First-principles data

Within PET-MAD-S 1.6 (machine-learned potential), MgCd3O4 (space group Pm-3m) (remark: doubtful: the cell and its end members may not have kept one structure) is found to have an excess enthalpy over a mechanical mixture of Fm-3m CdO and Fm-3m MgO of 90.68 meV atom⁻¹.